Calculated properties

Q: What does PBE give for SrYGaO4 (I4mm)?
A: The computed smallest direct gap is 4.129 eV.